Q: What does DFT (r2SCAN) give for Pd at the Σ19 (116)[1-10] symmetric tilt grain boundary in bcc Mo (one solute atom per 0.61 nm²) (remark: only its sign was checked against measurements)?
A: The Rice-Wang change in work of separation per solute atom, solute at its most stable site on either fracture surface (negative if embrittling) is -0.83 eV and the change in work of separation per unit area (solute at its most stable site on either fracture surface) is -0.22 J/m^2.